Computed values

With DFT (PBE), we obtain for orthorhombic MnCoSi [Pnma] a magnetic moment of 1.1 μB/atom. With PBE+U, we obtain for Co2NF [R3m] a magnetic moment of 0.8 μB/atom. With r2SCAN meta-GGA, we obtain for BaSrV2O7 [Immm] a magnetic moment of 0.0 μB/atom. Calculations on Co3NiCu2 [Cm] (-1% uniaxial strain along [010]) with RPBE yield a magnetic moment of 0.9 μB/atom.